r2SCAN+rVV10 gives IrO$_2$(100)/Sr$_2$B$_2$O$_5$(001) a d$_{min}$ (film–substrate) of 2.00 Å and an interface dipole potential step ΔV of 3.33 eV.
r2SCAN+rVV10 predicts that Mo$_2$N(001)/Ba$_3$V$_2$O$_8$(0001) has a d$_{min}$ (film–substrate) of 2.17 Å and an interface dipole potential step ΔV of 3.22 eV.
r2SCAN+rVV10 predicts that Pnma NiSi(011) on I41/amd CaCrO4(110) has a d$_{min}$ (film–substrate) of 1.63 Å and an interface dipole potential step ΔV of -0.477 eV.
r2SCAN+rVV10 gives hexagonal C(0001)/Au$_2$O$_3$(010), coincidence cell 2 a d$_{min}$ (film–substrate) of 2.66 Å and an interface dipole potential step ΔV of -1.90 eV.
r2SCAN+rVV10 predicts that NbGe$_2$(0001)/B(10$\bar{1}$1) has a d$_{min}$ (film–substrate) of 2.04 Å.
r2SCAN+rVV10 gives Im-3m Ta(110) on R3c ZnSnO3(11-20) a d$_{min}$ (film–substrate) of 2.02 Å and an interface dipole potential step ΔV of -0.369 eV.
r2SCAN+rVV10 predicts that Cu$_{15}$Si$_4$(100)/YN(100) has a d$_{min}$ (film–substrate) of 1.83 Å and an interface dipole potential step ΔV of 1.96 eV.
r2SCAN+rVV10 gives SrTe(100)/BP(100), coincidence cell 2 a d$_{min}$ (film–substrate) of 2.82 Å.
r2SCAN+rVV10 predicts that PtGe(101)/YPtSb(110) has a d$_{min}$ (film–substrate) of 2.54 Å and an interface dipole potential step ΔV of 1.26 eV.
r2SCAN+rVV10 gives YMg(100)/Ba$_2$Bi$_2$O$_5$(100) a d$_{min}$ (film–substrate) of 1.98 Å and an interface dipole potential step ΔV of -0.188 eV.
r2SCAN+rVV10 gives Au(111)/SrH$_2$(100) a d$_{min}$ (film–substrate) of 1.68 Å and an interface dipole potential step ΔV of 1.60 eV.
r2SCAN+rVV10 gives Na$_2$O(111)/Si(111), coincidence cell 2 a d$_{min}$ (film–substrate) of 3.00 Å.